{"formula": "(2×1)-reconstructed Si(100) surface with each dimer atom capped by one Cl", "case": "surface Si atom (bonded to 3 Si, and to F of the adsorbate; 2.0 Å below the adsorbate-free surface's top heavy atom) beside reacted TaF5 (turned into ClF5Ta (with Cl from the slab, on Si)), coverage 0.85 per nm²", "xc": "PBEsol ΔSCF on r2SCAN+rVV10 geometries", "remark": "its lab check passed, but had no case like this; other products may be lower", "EB(Si 2p3/2) (adsorbate-free surface E_vac = 0, calibrated to one experimental line) [eV]": 106.34, "Si 2p3/2 binding energy shift relative to the substrate peak [eV]": 1.33}
{"formula": "Ru(0001) slab with an ordered (2×2) overlayer of O adatoms in threefold hcp positions (¼ monolayer)", "case": "Si atom (bonded to 3 O and C) of intact adsorbed (3-aminopropyl)triethoxysilane, coverage 0.57 per nm²", "xc": "PBEsol ΔSCF on r2SCAN+rVV10 geometries", "remark": "its lab check passed, but had no case like this", "binding energy of the Si 2p3/2 photoemission line (zero at the Fermi level, calibrated using one measured line) [eV]": 102.20}
{"formula": "AlN(10-10), with one NH2 on each top Al and one H on each top N", "case": "Si atom (bonded to 4 Cl, and to 2 N of the surface) of intact adsorbed SiCl4, coverage 1.08 per nm²", "xc": "HSE06 ΔSCF on r2SCAN+rVV10 geometries", "remark": "its lab check passed, but had no case like this", "EB(Si 2p3/2) (adsorbate-free surface E_vac = 0, calibrated to one experimental line) [eV]": 106.81}
{"formula": "clean C54-TiSi₂(001)", "case": "surface Si atom (bonded to 3 Ti, and to O of the adsorbate; 0.1 Å above the adsorbate-free surface's top heavy atom) beside reacted MoOCl4 (split into Cl2Mo (on Si and Ti), O (on Si and Ti) and 2 × Cl (on Ti)), coverage 0.64 per nm²", "xc": "r2SCAN ΔSCF on r2SCAN+rVV10 geometries", "remark": "its lab check passed, but had no case like this; the thin slab distorts; the surface is metastable, as it has a lower form; other products may be lower", "binding energy of the Si 2p3/2 photoemission line (zero at the Fermi level, calibrated using one measured line) [eV]": 99.87, "Si 2p3/2 binding energy shift relative to the substrate peak [eV]": 0.90, "initial-state term of ΔEB(Si 2p3/2) relative to the substrate line [eV]": 0.85, "screening component of the substrate-referenced silicon 2p3/2 binding-energy shift [eV]": 0.05}
{"formula": "bare CoSi2(111), ending in a Si-Co-Si trilayer", "case": "surface Si atom (bonded to 3 Co and Si, and to Br and Ti of the adsorbate; level with the adsorbate-free surface's top heavy atom) beside reacted TiBr4 (split into Br3Ti (on Co and Si) and Br (on Co and Si)), coverage 0.91 per nm²", "xc": "RPBE ΔSCF on r2SCAN+rVV10 geometries", "remark": "its lab check passed, but had no case like this; other products may be lower", "binding energy of the Si 2p3/2 photoemission line (zero at the Fermi level, calibrated using one measured line) [eV]": 99.58, "Si 2p3/2 binding energy shift relative to the substrate peak [eV]": 0.08}
{"formula": "amorphous HfO₂ with 6.7 OH groups/nm²", "case": "Si atom (bonded to 3 H and Cl, and to O of the surface) of intact adsorbed SiH3Cl, coverage 0.84 per nm²", "xc": "r2SCAN ΔSCF on r2SCAN+rVV10 geometries", "remark": "its lab check passed, but had no case like this; one small patch, and a learned potential made the glass; at best metastable, as a reacted form is lower", "EB(Si 2p3/2) (adsorbate-free surface E_vac = 0, calibrated to one experimental line) [eV]": 105.70}
{"formula": "bare Cu(100) slab", "case": "Si atom (in Cl5Si2; bonded to 3 Cl and Si) of reacted Si2Cl6 (split into Cl5Si2 (on Cu) and Cl (on Cu)), coverage 0.99 per nm²", "xc": "PBEsol ΔSCF on r2SCAN+rVV10 geometries", "remark": "its lab check passed, but had no case like this; other products may be lower", "binding energy of the Si 2p3/2 photoemission line (zero at the Fermi level, calibrated using one measured line) [eV]": 102.08}
{"formula": "bare β-Si3N4(10-10)", "case": "surface Si atom (bonded to 3 N, and to N of the adsorbate; 0.3 Å above the adsorbate-free surface's top heavy atom) beside intact adsorbed HNMe2, coverage 0.76 per nm²", "xc": "HSE06 ΔSCF on r2SCAN+rVV10 geometries", "remark": "its lab check passed, but had no case like this; a bond of the surface opens", "EB(Si 2p3/2) (adsorbate-free surface E_vac = 0, calibrated to one experimental line) [eV]": 108.10, "Si 2p3/2 binding energy shift relative to the substrate peak [eV]": 0.66}
{"formula": "bare Co(0001) slab", "case": "Si atom (in C3H9Si; bonded to 3 C, and to 3 Co of the surface) of the adsorbed product of the step SiHMe3 → SiMe3* + H*, coverage 1.19 per nm²", "xc": "r2SCAN ΔSCF on r2SCAN+rVV10 geometries", "remark": "its lab check passed, but had no case like this; the product may have lower forms", "binding energy of the Si 2p3/2 photoemission line (zero at the Fermi level, calibrated using one measured line) [eV]": 99.44}
{"formula": "α-cristobalite SiO₂(101) with 4.9 Q³ silanols/nm²", "case": "Si atom (in a molecule with no bond to the surface; bonded to N and 3 C) of intact adsorbed SiMe3(NH2), coverage 0.61 per nm²", "xc": "HSE06 ΔSCF on r2SCAN+rVV10 geometries", "remark": "its lab check passed, but had no case like this", "EB(Si 2p3/2) (adsorbate-free surface E_vac = 0, calibrated to one experimental line) [eV]": 106.15, "Si 2p3/2 binding energy shift relative to the substrate peak [eV]": -2.54}
{"formula": "bare a-Al₂O₃", "case": "Si atom (bonded to 3 C and Cl) of intact adsorbed SiMe3Cl, coverage 0.90 per nm²", "xc": "PBEsol ΔSCF on r2SCAN+rVV10 geometries", "remark": "its lab check passed, but had no case like this; one small patch, and a learned potential made the glass; at best metastable, as a reacted form is lower", "EB(Si 2p3/2) (adsorbate-free surface E_vac = 0, calibrated to one experimental line) [eV]": 107.38}